Calculated properties

## AcAgCl4 (space group C2/m)
r2SCAN+rVV10 results
electron effective mass perpendicular to the ab plane: 0.44 mₑ
electron effective mass along the b axis: 0.51 mₑ
electron effective mass m_e* along the a direction: 0.64 mₑ

## BaIn2Si3O10 (space group #11)
r2SCAN results
heat of formation: -2.8 eV/atom

## Ti2VCu (space group #123)
r2SCAN results
DOS at E_F: 0.75 per eV per atom

## Ti4FeIr (space group #123)
r2SCAN results
average partial charge on titanium by Bader partitioning: 0.85 e
average partial charge on iron by Bader partitioning: -1.46 e
average partial charge on iridium by Bader partitioning: -1.81 e